## ruthenium (10$\bar{1}$0) (clean starting surface, added oxygen coverage 17.4 nm⁻²), recoil ejection of O from the surface, outermost O atom with 2 O-Ru bonds to the surface, 6.749 eV recoil along the outward surface normal, 0.92 nm² cell, 0 K, single trajectory
r2SCAN molecular dynamics results
ΔE$_{pot}$ at 6.14 fs: 1.17 eV
ΔE$_{pot}$ at 13.39 fs: 3.17 eV
ΔE$_{pot}$ at 22.59 fs: 4.42 eV
ΔE$_{pot}$ at 34.46 fs: 5.24 eV
ΔE$_{pot}$ at 49.48 fs: 5.62 eV
ΔE$_{pot}$ at 72.99 fs: 5.77 eV

## monoclinic hafnium oxide, Si–Si complex (SiHf–SiHf), defect charge of -2
DFT-r2SCAN results
remark: such values missed their lab check
O 1s XPS binding energy shift from the pristine host (initial-state approximation, one atom 4.4 Å away from the defect center): -0.92 eV

## oxidation of the Si–Si bond in the silicon cluster model SiH(SiH$_3$)(OH)-SiH$_3$ by ClO⁻ in aqueous solution, 3 further explicit waters, etchant at 1 mol/L, a second alternative to the lowest path found, multistep oxidation
r2SCAN-D4/SMD//B3LYP-D4 results
remark: this method missed its lab check; only the oxidant's O transfer was searched, and its Cl transfer may be much faster
ΔG‡ at 25 °C (maximum rise in G from the reactants or any prior minimum): 35.7 kJ/mol

## shorted HfO$_2$-based FeCAP (Pca21 phase, (111) orientation) with Ag(111) electrodes, monodomain ferroelectric 6 cation layers thick, fcc Ag strained to be commensurate with it, sharp interfaces, zero of polarization at cubic fluorite
TASK on r2SCAN+rVV10 geometries results
remark: the same calculation in HSE06 missed its lab check; the electrode is strained by up to 7.0%; an electrode reconstructed
Schottky barrier for electrons Φ$_{Bn}$ (P away from the contact): 2.28 eV
n-type SBH (polarization into the interface): 1.65 eV
depth of the valence-band maximum below the electrode Fermi level (P away from the interface): 3.52 eV
hole injection barrier at the electrode to which the polarization points: 4.16 eV

## Si2CN4 (Aea2), Co on C's site, with the pure elements as reservoirs
rev-vdW-DF2 with HSE06 band edges results
remark: not converged with the cell's size; not checked against measurements
formation energy (E$_F$ = E$_g$/2): 4.48 eV
most stable charge state with the Fermi level at midgap: 0.00 e

## chlorinated α-Al$_2$O$_3$ (0001), terminal Cl at 5.1 nm⁻², bridging OH at 5.1 nm⁻², N atom (in C9H24HfN3; bonded to 2 C and Hf, and to Al of the surface; one of 2 alike) of the adsorbed product of the step O-H* + Hf(NEtMe)4 → O-Hf(NEtMe)3* + HNEtMe, surface coverage 0.73 nm⁻²
r2SCAN ΔSCF on r2SCAN+rVV10 geometries results
remark: its lab check passed, but had no case like this; the product may have lower forms
N 1s core-level binding energy (CLBE, from the surface's pre-adsorption vacuum level, aligned to one measured peak): 405.29 eV

## Ge-doped cubic BN (F-43m) with 1.56% of the B sites substituted (1.3×10²¹ cm⁻³), periodically repeated neutral impurity with -43m point symmetry, at the pure host's r2SCAN lattice constants
DFT-r2SCAN results
remark: not checked against measurements
average first-shell distance around germanium: 1.757 Å
Ge off-centering distance: 0.00 Å
average first-shell distance around the replaced atom in the undoped lattice: 1.563 Å

## amorphous In-Ga-Zn oxide (In:Ga:Zn = 1:2:1), H atom (neighbours Ga at 1.65 Å (which has 3 O), Zn at 1.76 Å (3 O); nearest O at 2.59 and 2.68 Å) at an O vacancy holding one H (charge 0; as H on metal; the missing O was bonded to 2 Ga and 1 Zn; nearest metals Zn at 1.7 Å, Ga at 1.9 Å, Ga at 1.9 Å, Ga at 3.1 Å and Zn at 3.3 Å)
LAK on r2SCAN geometries results
remark: a learned potential made the glass; it may ionize in a larger cell; this form is never the stable one in HSE06
s-orbital spin population in the atom's PAW sphere: 0.032 electrons

## quartz (silica) (P3$_2$21), B at an interstitial site (B$_{i}$), total magnetic moment 0 μB for q = +1 and 1 μB for q = 0, metastable configuration at q = +1
DFT-r2SCAN results
remark: one charge is never the lowest (negative U); such energies were too low in their lab check
vertical emission energy for radiative capture of an electron by the defect in charge state +1: 1.18 eV
vertical photoionisation energy for electron release from charge state 0: 4.37 eV
vertical transition energy for radiative hole capture, initial charge state 0: 2.23 eV
vertical absorption energy for exciting a valence band electron to the defect at charge +1: 5.43 eV

## amorphous Si$_3$N$_4$ with 4.3 × 10¹⁴ F/cm² and 4.3 × 10¹⁴ NH/cm², etch step (*N)3SiF + H(g) → (*N)2SiHF + *N• (H• breaking the Si-N back bond, from the Si side), pre-reaction Si–F 1.58 Å, Si–N 1.73/1.77/1.80 Å at the reacting Si, 1.80 Å bond cleaved, 1.16 nm² in-plane cell
r2SCAN+rVV10 results
remark: one patch of a glass that a learned potential made; one site of one small amorphous model; the surface is metastable, as it has a lower form
Si-H distance at the transition state (a bond that the reaction forms): 1.58 Å
scissile Si–N bond length in the transition structure: 2.22 Å
ν$_{imag}$(TS) (lower bound): 200 cm⁻¹

## breaking of the silicon-silicon bond in SiH(SiH$_3$)$_2$-SiH$_3$ (a molecular model of silicon) by HF under aqueous conditions, no explicit water beyond the model, etchant concentration 1 mol·L⁻¹, direct mechanism, no adduct formed
ωB97M-V/C-PCM//B3LYP-D4 results
remark: this method missed its lab check
relative Gibbs energy of the pre-reactive complex (25 °C, separated reactants as zero): 23.7 kJ/mol
free energy of the activated complex relative to the isolated reactants, Si-F bond forming as the Si-Si bond breaks with H transfer, 25 °C: 191.3 kJ/mol
ΔG(separated reactants → product complex) at 25 °C: -66.1 kJ/mol

## a-InGaO (In:Ga = 1:2), O atom (bonded to 3 In; to 3 In and 1 Ga without the defect; 2.27 Å from the defect) at an O vacancy (charge 0; the missing O was bonded to 3 In and 1 Ga; nearest metals Ga at 1.8 Å, In at 2.0 Å, In at 2.0 Å, In at 2.8 Å and In at 3.6 Å)
DFT-r2SCAN results
remark: not checked against measurements; a learned potential made the glass; with the core hole its sign may differ
initial-state oxygen 1s core-electron binding energy minus its mean value in the film without defects: -0.10 eV
ΔE$_B$(O 1s, initial state) with respect to the same site in the defect-free cell: 0.17 eV

## Ti$_2$AlN (P6$_3$/mmc), Zn-for-Al substitution (ZnAl)
PBEsol on r2SCAN geometries results
remark: not checked against measurements
Zn impurity formation energy, referenced to bulk Zn and bulk Al: 0.51 eV

## a-SiO$_2$ with one OH per six Si and one extra Sn atom, averaged over cells with only the lowest-energy site of each counted
r2SCAN+rVV10 on r2SCAN geometries results
remark: not checked against measurements; the glass is a bond-switching model
(+2/0) transition level above the valence band: 2.59 eV

## lone platinum adatom on suspended monolayer 1H-TaS$_2$ with a tantalum monovacancy
r2SCAN+rVV10 on rev-vdW-DF2 geometries results
remark: not checked against measurements; a trap on the path costs more to leave; leaving the opening costs more; noisy, as this method makes the sheet falsely magnetic
E$_b$ for penetration through the sheet, from the landing site: 0.09 eV

## solid Ru(C20H28) (C20H28 has SMILES CC(C)(C)C([c-]1cccc1)C([c-]1cccc1)C(C)(C)C), molecular crystal, space group Pbca, 8 formula units per primitive cell
rev-vdW-DF2 results
calculated density: 1.519 g/cm3
smallest lattice constant: 8.595 Å
length of the second-longest crystallographic axis: 15.286 Å
longest cell axis length: 24.597 Å

## rhombohedral bismuth telluride (R$\bar{3}$m), Mo at an interstitial site (Mo$_{i}$)
r2SCAN+rVV10 with HSE06 band edges results
remark: a lower state may be missing; spin-orbit coupling matters here, and is left out; less sure for a partly filled d or f shell; this method missed its lab check
(+3/+1) transition level above the valence band: 0.77 eV
(+3/+1) transition level below the conduction band: 0.08 eV

## amorphous indium gallium zinc oxide with an atomic ratio of In:Ga:Zn = 2:1:3, O atom (bonded to 2 In and 2 Zn; to 1 In and 3 Zn without the defect; 3.74 Å from the defect) at an O vacancy (charge +2; the missing O was bonded to 1 Ga and 3 Zn; nearest metals Zn at 2.3 Å, Zn at 2.4 Å, Zn at 2.6 Å, Ga at 3.0 Å and Zn at 3.4 Å)
HSE06 on r2SCAN geometries results
remark: such values missed their lab check; a learned potential made the glass
C_Q(¹⁷O): 2.38 MHz

## A-type lanthanum oxide, F–vacancy complex (FO–VO), ground-state structure at each charge state q
DFT-r2SCAN results
remark: the spin is unsure; one charge would lose its carrier to a band; not checked against measurements
(-2/-3) triple acceptor level above the valence band: 4.33 eV
pressure dependence of the (-2/-3) level above E$_V$, d(E$_T$ − E$_V$)/dP: 21 meV/GPa
pressure derivative of the (-2/-3) level depth below the conduction-band minimum: -20 meV/GPa

## amorphous In-Ga-Zn oxide (In:Ga:Zn = 3:1:2), O atom (of a hydroxyl; neighbours Zn at 2.00 Å (which has 4 O), In at 2.21 Å (5 O), In at 2.27 Å (6 O); H at 0.971 Å; 0.97 Å from the defect) at interstitial H (charge +1; as a hydroxyl; nearest metals Zn at 2.2 Å, Ga at 2.5 Å, In at 2.6 Å, In at 2.9 Å and In at 2.9 Å)
LAK with a full core hole on r2SCAN geometries results
remark: such values missed their lab check; a learned potential made the glass
oxygen K-edge absorption threshold shift ΔE relative to the same atom in the absence of the defect: 2.09 eV
O K-edge XANES centroid shift (same atom, with defect minus without): 1.32 eV

## P4mm PbTiO$_3$(001) ferroelectric capacitor with RuO$_2$-terminated SrRuO$_3$(001) top and bottom electrodes in short circuit, PbO-terminated, 17 cation planes, SrRuO$_3$ cubic perovskite electrodes strained to the film, abrupt single domain, full La substitution in the top terminal plane, P toward the bottom interface
r2SCAN+rVV10 results
remark: not checked against measurements; sensitive to spin; carriers spilled into the film in r2SCAN+rVV10, so barriers and fields reflect a pinned band edge, not the interface
through-thickness electric field in the film (positive along P, negative against it): -2.6 MV/cm

## antiferrodistortive strontium titanate, Re-for-Ti substitution (ReTi), total magnetization (μB): 0 for q = +3, 1 for q = +2
DD-r2SCAN + one-dimensional multiphonon theory with HSE06 coupling results
remark: the carrier changes its orbital on the way; depends on the cell's size; may include a distortion of the host itself; from an extrapolated curve; other routes probably dominate; such values missed their lab check badly, and real capture can be far faster
direct MPE electron capture cross section at 300 K (initial charge +3): 1.8e-15 cm²

## bare θ-TaN(0001), ending in Ta, surface Ta atom (bonded to 3 N, and to 2 O and Cl of the adsorbate; level with the adsorbate-free surface's top heavy atom) beside reacted MoO2Cl2 (split into ClMo (on Ta), 2 × O (on Ta) and Cl (on Ta)), surface coverage 1.12 nm⁻²
r2SCAN+rVV10 results
remark: the surface is metastable, as it has a lower form; other products may be lower
length of the shortest tantalum–nitrogen bond: 2.22 Å
distance from Ta to its farthest bonded N neighbor: 2.23 Å
surface–adsorbate Ta–O bond length: 2.08 Å
surface–adsorbate Ta–Cl bond length: 2.52 Å

## elementary step SiH$_3$Cl* → SiH$_2$Cl* + H* on the Si termination of tetragonal MoSi$_2$(112) at 16.9 nm⁻² F precoverage, surface cell area 1.24 nm²
RPBE//rev-vdW-DF2 results
remark: the layer has a lower arrangement that the search missed; the surface itself rearranges; the layer rearranges into a higher form than its reference, and a lower one may exist; may include a further rebuilding of the surface
E$_a$,app (from the gas-phase reactant): 2.67 eV

## zinc-blende gallium arsenide (F$\bar{4}$3m), O–vacancy complex (OAs–VAs), total magnetic moment 1 μB for q = +1 and 0 μB for q = 0, metastable configuration at q = +1
DFT-r2SCAN results
remark: one charge is never the lowest (negative U); such values missed their lab check
Franck–Condon relaxation energy in charge state 0 after a vertical transition from charge state +1: 0.29 eV

## aqueous oxidation of the Si-Si bond of Si(OH)3-Si(OH)3 (a cluster model of silicon) by peracetic acid, explicit solvation by 3 extra waters, 1 molar etchant, oxidation in more than one elementary step
ωB97M-V/SMD//B3LYP-D4 results
remark: this method missed its lab check
ΔG‡ at 25 °C (maximum rise in G from the reactants or any prior minimum): 87.4 kJ/mol
log10 k (Eyring, per bond, k in s⁻¹, 25 °C, 1 M etchant): -2.5
dilute-limit log k at 25 °C (k = second-order Eyring rate constant per bond in M⁻¹ s⁻¹): -2.5

## 4H-silicon carbide, Mg–Mg complex (MgSi–MgSi), 4H polytype, q = 0, S = 2, h and k sites of the Si sublattice, near-C1 symmetry
DD-PBE0 on HSE06 geometries results
remark: such values missed their lab check; a state with opposed spins is lower; the ground state is unsure; not corrected for spin contamination; values under 150 MHz may be the supercell's
electron spin dipole-dipole part of the fine-structure parameter D: 483 MHz
unsigned ZFS E value (electron spin dipolar term only): 21 MHz

## •Si≡Si_2O centre near the interface of Si(001)/SiO$_2$/Al:HfO$_2$, 0.4 Å into the Si from interface 4, the lower (001) face of Si against SiO2, total charge 0, reaction: Si• + H2 → Si-H + H
r2SCAN+rVV10 results
remark: one path at one site in one model; the released atom ends up bonded, not free; an end point may not be fully relaxed; more than one step, with one saddle converged; the same calculation in HSE06 missed its lab check
E$_{TS}$ − E(DB⁰) − E(H$_2$, gas): 0.85 eV

## thermal ALD of RhSi on silicon-terminated RhSi(011) (MnP structure type, b < a < c) with [RhCl(CO)$_2$]2 as the precursor followed by SiH$_3$N(CH$_3$)$_2$ as the co-reactant, doses: 10 Pa for 2 s then 100 Pa for 10 s, with 5 s purges
a mean-field microkinetic model on rev-vdW-DF2 (worse than guessing on published processes) results
remark: this model missed its lab check; growth from the precursor alone may be false; the model has no sink for the precursor's carbon, so any that stays limits growth; some by-products' volatility is assumed; saturation is unsure, as dense layers rebuild the surface; unlimited, CVD-like growth from an endless supply of gas, with solid C favoured; the amount may depend on the film's assumed reach
net growth per cycle (GPC) of Si at 400 °C: 46 atoms/nm²

## N$_2$O* → N$_2$* + O* on Ir(111) with 2.5 nm⁻² of preadsorbed N,N'-dimethylacetamidinate, 1.61 nm² cell, Me-amd: N,N'-dimethylacetamidinate
rev-vdW-DF2 results
remark: this method missed its lab check on clean surfaces' barriers; the clean surface's cell may differ in width
transition-state destabilisation relative to the clean surface, both energies referenced to the gas (positive = less stable): -0.49 eV

## amorphous indium gallium zinc oxide with an atomic ratio of In:Ga:Zn = 1:3:6, Ga atom (bonded to 4 O; 3.80 Å from the defect) at interstitial H (charge -1; as H on metal; nearest metals Zn at 1.6 Å, Zn at 1.8 Å, Zn at 2.6 Å, Ga at 2.9 Å and Ga at 3.4 Å)
HSE06 on r2SCAN geometries results
remark: such values missed their lab check; a learned potential made the glass; usually not the lowest form at this charge; includes a lasting rearrangement of the glass
NQCC C_Q for Ga-71: 14.4 MHz

## InS monolayer with the GaSe structure on polar monolayer In$_2$S$_3$ with the α-In$_2$Se$_3$ structure, 1×1 over 1×1 cells, polar monolayer strained to match, polarization oriented toward GaSe-type InS on the side with the fourfold-coordinated metal
rev-vdW-DF2 results
remark: not checked against measurements; this method probably binds layers somewhat too strongly
interlayer E$_{bind}$: 15.85 meV/Å^2